Simulation summary

- intermetallic LaMgPd4In2 in R-3m, No. 166: r²SCAN volume 20 Å³/atom
- intermetallic HfTi4Zn in P4/mmm, No. 123: r²SCAN bulk modulus 114 GPa
- LaMg2GaSi (lanthanum magnesium gallium silicide) in I4mm, No. 107: r²SCAN resistivity times mean free path along worst axis 28.8 ×10⁻¹⁶ Ω m², spin polarisation of current 21 %
- SrRh2O4 in Pmmn: r²SCAN electron density of states mass 2.1 m_e, effective density of conduction states at 300 K 7.4e+19 per cm³, distance to the next conduction band 0.00 eV, hole mass 5.7 m_e, hole density of states mass 11 m_e, effective density of valence states at 300 K 8.8e+20 per cm³
- intermetallic Nb6FeRh in Pm-3, No. 200: r²SCAN (remark: metallic, and in good metals electrons carry most of the heat) bulk over shear modulus 2.33, longitudinal sound speed 5.86 km/s, transverse sound speed 3.06 km/s, mean sound speed 3.43 km/s, Debye temperature 398 K, minimum lattice thermal conductivity 1.0 W/(m K)
- Fr2Pt3O8 in C2/m: HSE theoretical band gap 0.0 eV
- La8P3OTe4 in R-3m, No. 166: r2SCAN+rVV10 field gradient Vzz (P) -0.56 ×10²¹ V/m², field gradient's asymmetry (P) 0.54, field gradient Vzz (O) 0.11 ×10²¹ V/m², field gradient's asymmetry (O) 0.00, quadrupole coupling size (O) 0.070 MHz, highest NQR line (O) 0.021 MHz
- CmOCl in P4/nmm: r²SCAN electron effective mass 1.70 m_e
- intermetallic MgHfPdIn in F-43m, No. 216: r²SCAN formation energy -0.4 eV/atom
- LaPd6As4 (lanthanum palladium arsenide) in P-6m2, No. 187: r²SCAN formation energy -0.6 eV/atom
- RbTl2LaI6 (rubidium thallium lanthanum iodide) in R3, No. 146: r2SCAN+rVV10 quadrupole coupling size (La) 4.08 MHz, highest NQR line (La) 0.875 MHz
- Pb3Ga2I8 (lead gallium iodide) in C2/m, No. 12: r2SCAN+rVV10 field gradient Vzz (Ga) 1.73 ×10²¹ V/m², field gradient's asymmetry (Ga) 0.80, quadrupole coupling size (Ga) 7.14 MHz, highest NQR line (Ga) 3.93 MHz
- intermetallic WRh2Pt in I4/mmm, No. 139: r²SCAN colour CIELAB (L*) 84, colour CIELAB (a*) -1, colour CIELAB (b*) -2, colour CIELAB (C*) 2
- CsZrBS4 in P2_1/m, No. 11: r²SCAN formation energy -1.3 eV/atom
- Ti10AlSb5 (titanium aluminum antimonide) in I422, No. 97: r²SCAN formation energy -0.6 eV/atom
- C16H14Cl2N2 in P-1, No. 2: r2SCAN+rVV10 shifted to the HSE06 gap onset of direct absorption at 1 per μm 4.16 eV, theoretical onset above band gap 0.06 eV, onset of direct absorption at 10 per μm 4.46 eV, direct absorption at 589 nm 0.00 per μm, efficiency of an ideal solar cell 0.5 μm thick by direct absorption 0.0 %
- intermetallic Ba3Ag2In in Cmmm, No. 65: r²SCAN interband ε2 (0.5 eV) 50, interband ε2 (0.75 eV) 48, interband ε2 (1 eV) 25, interband ε2 (1.25 eV) 16, interband ε2 (1.5 eV) 9.1, interband ε2 (2 eV) 7.5
- intermetallic Ti5NbPd4 in P4/mmm, No. 123: r²SCAN bulk modulus 149 GPa
- Hf4Ni2S in C2/m: r²SCAN colour CIELAB (L*) 76, colour CIELAB (a*) 3, colour CIELAB (b*) 5, colour CIELAB (C*) 5
- intermetallic La3Pt8Zn in R3m, No. 160: r²SCAN plasma frequency 3.11 eV, rms Fermi velocity 4.20 ×10⁵ m/s, resistivity times mean free path 22.4 ×10⁻¹⁶ Ω m², lowest plasma frequency 2.96 eV, highest plasma frequency 3.18 eV, resistivity times mean free path along best axis 20.9 ×10⁻¹⁶ Ω m²
- Sr2CuAu3Sb4 in P-4m2: r2SCAN+rVV10 states at the Fermi level 0.29 per eV per atom
- intermetallic VW5Ir6 in Immm, No. 71: r²SCAN unscreened plasma energy of free electrons 6.92 eV, least unscreened plasma energy over polarisations 6.40 eV, lowest plasmon 9.23 eV, sunlight absorbed by an opaque piece 38 %, daylight through a 10 nm film 14 %, width of hyperbolic range 0.00 eV
- K3PaSn2S6 (potassium protactinium tin sulfide) in C2/m, No. 12: r2SCAN+rVV10 formation energy -1.3 eV/atom
- Cr3O8 (chromium oxide) in Pnnm, No. 58: r2SCAN+U theoretical least direct gap 0.39 eV
- La2Sc4Sn3O2 (lanthanum scandium tin oxide) in I4/mmm, No. 139: r²SCAN resistivity times mean free path along worst axis 102 ×10⁻¹⁶ Ω m², spin polarisation of current 47 %
- Pd2AgSe (palladium silver selenide) in Cmcm, No. 63: r²SCAN permittivity at 633 nm (ε1) -3.1, permittivity at 633 nm (ε2) 14
- Tm2Mo3Si4 (thulium molybdenum silicide) in P2_1/c, No. 14: r²SCAN nearest neighbours (Si–Si) 2.49 Å, nearest neighbours (Mo–Si) 2.52 Å, nearest neighbours (Tm–Si) 2.77 Å
- intermetallic TiPtZn in Cmcm, No. 63: r²SCAN (remark: metallic, and in good metals electrons carry most of the heat) electronic thermal conductivity by Wiedemann Franz at 300 K 14 W/(m K), bulk over shear modulus 3.21, longitudinal sound speed 4.69 km/s, transverse sound speed 2.20 km/s, mean sound speed 2.47 km/s, Debye temperature 296 K, minimum lattice thermal conductivity 0.82 W/(m K)
- Na4LiCe3S8 (sodium lithium cerium sulfide) in R-3m, No. 166: r²SCAN site moments (Ce) 0.39 μB
- CaLa3S4 (calcium lanthanum sulfide) in Pm-3m, No. 221: r2SCAN+rVV10 field gradient Vzz (Ca) 0.00 ×10²¹ V/m², field gradient Vzz (La) -1.15 ×10²¹ V/m², field gradient's asymmetry (La) 0.00, quadrupole coupling size (La) 5.70 MHz, highest NQR line (La) 1.22 MHz
- Rb2NaMg2H7 (rubidium sodium magnesium hydride) in I4/mmm, No. 139: r²SCAN mean Bader charge (Rb) 0.76 e, mean Bader charge (Na) 0.89 e, mean Bader charge (Mg) 1.65 e, mean Bader charge (H) -0.82 e
- GaSiAsTe in P3m1: r2SCAN+rVV10 energy above hull 93 meV/atom, cohesive energy 3.53 eV/atom, density 4.74 g/cm³, formation energy with spin-orbit coupling -0.174 eV/atom